Calculated properties

r2SCAN run on titanium substituting for silicon at the Σ3 (112)[11̄0] symmetric tilt grain boundary in fluorite CoSi₂, ground-state solute position, one solute per 1.04 nm² of boundary finished: nearest Co neighbor distance of the Ti solute = 2.34 Å, nearest Si neighbor distance of the Ti solute = 2.48 Å, q_Bader of the Ti solute = 1.41 e, Voronoi cell volume of the Ti solute = 13.9 Å³